Computed values

DFT-r2SCAN gives a Zn atom (bonded to 4 O; to 5 O without the defect; 2.40 Å from the defect) at an O vacancy holding one H (charge +1; as H on metal; the missing O was bonded to 5 Zn; nearest metals Zn at 2.1 Å, Zn at 2.1 Å, Zn at 2.4 Å, Zn at 2.4 Å and Zn at 2.8 Å) in amorphous GaZnO_x (Ga/Zn = 1/5) (remark: not checked against measurements; a learned potential made the glass; without the cell's charged background, about 0.2 eV higher per unit of positive charge; with the core hole its sign may differ) a Zn 1s binding energy shift in the initial-state approximation, relative to the Zn mean in the pristine film of 0.28 eV and a Zn 1s binding energy shift in the initial-state approximation, relative to the same atom without the defect of 0.55 eV.